r²SCAN+U predicts that Nd3FeO6 in Cmc21 (remark: without scattering by spins) has a κ_ph,a (600 K, r2SCAN+U BTE) of 2.23 W m⁻¹ K⁻¹, a b-axis lattice thermal conductivity κ_l at T = 600 K from Boltzmann transport theory at the r²SCAN+U level of 2.00 W m⁻¹ K⁻¹, a phonon thermal conductivity in the c direction at 600 K from the BTE with r2SCAN+U force constants of 2.87 W m⁻¹ K⁻¹, a lattice thermal conductivity along the most conductive direction at 600 K (BTE, r2SCAN+U) of 2.87 W m⁻¹ K⁻¹ and an orientation-averaged κ_ph at 600 K with all elements monoisotopic (Boltzmann transport, r2SCAN with a Hubbard U correction) of 2.37 W m⁻¹ K⁻¹.
r²SCAN+U predicts that SrV4O9 in P4/n (remark: without scattering by spins) has a κ_ph,a (600 K, r2SCAN+U BTE) of 4.51 W m⁻¹ K⁻¹, a b-axis lattice thermal conductivity κ_l at T = 600 K from Boltzmann transport theory at the r²SCAN+U level of 4.51 W m⁻¹ K⁻¹, a phonon thermal conductivity in the c direction at 600 K from the BTE with r2SCAN+U force constants of 1.86 W m⁻¹ K⁻¹, a lattice thermal conductivity along the most conductive direction at 600 K (BTE, r2SCAN+U) of 4.51 W m⁻¹ K⁻¹ and an orientation-averaged κ_ph at 600 K with all elements monoisotopic (Boltzmann transport, r2SCAN with a Hubbard U correction) of 3.64 W m⁻¹ K⁻¹.